Ba2Pd6GaAs (R-3m) was studied in AM05 (remark: doubtful: the average over energy may be far from the value at the Fermi level itself, and can even change the other way), where its electronic DOS in a window of about ±0.2 eV centered on the Fermi energy equals 0.312 states/eV per atom. intermetallic Ti₄ZnRh (P4/nmm) (+1.5% uniaxial strain along [110]) was studied in DFT-r2SCAN, where its lattice parameter a equals 3.067 Å, its c equals 20.11 Å, its calculated density equals 6.319 g/cm3, its average nearest-neighbor distance equals 2.699 Å, its distance from titanium to the closest atom in its first coordination shell equals 2.668 Å and its distance from Ti to its farthest first-shell neighbor equals 3.484 Å. Within DFT-PBEsol, AgLa₂LiO₂S₂ (P-4m2) is found to have a calculated density of 5.795 g/cm3, an average nearest-neighbor distance of 2.443 Å, a lattice parameter a of 4.003 Å, a c of 8.740 Å and an average distance from the Ag site to its 4 nearest neighbors of 2.535 Å. MgPbSSe (Cm) was studied in DFT-PBEsol, where its calculated density equals 6.186 g/cm3, its average nearest-neighbor distance equals 2.725 Å, its lattice parameter a equals 13.21 Å, its lattice parameter b equals 4.000 Å, its c equals 7.096 Å and its cell angle beta (conventional cell) equals 101.1 degrees. Within SevenNet-0 (machine-learned potential), B7N5P2 (R3m) (+1.5% biaxial strain in the (11-20) plane) is found to have a volume per atom of 7.7 Å³/atom. Within DFT-PBEsol, paraelectric lithium niobate is found to have a bulk modulus B of 152 GPa. In the lab, LiNbO3 (R3c) shows a bulk modulus of 115.4 GPa (single crystal, 298 K, constant E, Reuss value from measured single-crystal elastic constants). Within r2SCAN+SOC, C₁₀H₁₀Br₂N₂Pd (C2/m) is found to have a theoretical minimum direct band gap of 2.341 eV. Within DFT (LDA), intermetallic Cu₄AuSn (C2) is found to have an electronic DOS in a window of about ±0.2 eV centered on the Fermi energy of 0.269 states/eV per atom.